Formula  Space group  Functional  Result
NaMg11Hf11TiB48  P6/mmm  DFT-PBEsol  volumetric mass density 6.70 g/cm³; E_hull (compound itself excluded from the hull) 52 meV/atom; DOS at EF 0.11 per eV per atom
KErSi₂O₆  C2/c  DFT-r2SCAN  formation energy per atom -3.2 eV/atom